Calculated properties

Q: What does the DFT code (rVV10) give for Ni(pyrazine)2NbOF5 at +0.5% strain?
A: The free diameter at the neck is 3.13 Å, the binding of CO2 is 64.1 kJ/mol, the binding of C2H2 is 64.4 kJ/mol and the binding of Xe is 45.9 kJ/mol.

Q: What does the DFT code (rVV10) give for Cd(cyanogen)(difluoropyrazine)SiF6 at +2% strain?
A: The free diameter at the neck is 3.54 Å, the binding of CO2 is 36.9 kJ/mol and the binding of C2H2 is 61.0 kJ/mol.

Q: What does the DFT code (rVV10) give for the pyrazine-bridged coordination polymer [Mg(SiF$_{6}$)(C4H4N2)2] strained by +1.25%?
A: The free diameter at the neck is 3.65 Å, the binding of CO2 is 48.4 kJ/mol and the binding of C2H2 is 53.6 kJ/mol.

Q: What does the DFT code (rVV10) give for the pyrazine-bridged coordination polymer [Zn(SnF$_{6}$)(C4H4N2)2] strained by +0.5%?
A: The free diameter at the neck is 3.91 Å, the binding of CO2 is 55.6 kJ/mol, the binding of C2H2 is 60.5 kJ/mol and the binding of Xe is 45.3 kJ/mol.

Task: estimate the PBE-D4 result for Ni(cyanogen)2GeF6.
Answer: free diameter at the neck 4.21 Å, binding of CO2 51.8 kJ/mol and binding of C2H2 52.5 kJ/mol

Q: What does r2SCAN-D4 geometry with van der Waals radii give for Cd(fluoropyrazine)(pyrazine)TaOF5?
A: The free diameter at the neck is 3.67 Å.

Q: What does PBE-D4 give for the MOF Zn(pyz)2ZrF$_{6}$?
A: The free diameter at the neck is 3.88 Å, the binding of CO2 is 49.9 kJ/mol, the binding of C2H2 is 55.6 kJ/mol and the binding of Xe is 38.4 kJ/mol.

Q: What does PBE-D4 give for the MOF Mg(pyz)2NbOF$_{5}$?
A: The free diameter at the neck is 3.52 Å, the binding of CO2 is 47.3 kJ/mol, the binding of C2H2 is 50.7 kJ/mol and the binding of Xe is 34.6 kJ/mol.

Task: estimate the DFT code (rVV10) result for Mg(fluoropyrazine)(triazine)ZrF6 at −1% strain.
Answer: free diameter at the neck 3.04 Å, binding of CO2 66.6 kJ/mol, binding of C2H2 70.2 kJ/mol and binding of Xe 50.6 kJ/mol